First-principles data

We ran r²SCAN+rVV10 on D022 vanadium trialuminide [I4/mmm, #139] and found that its mean atomic volume is 14 Å³/atom.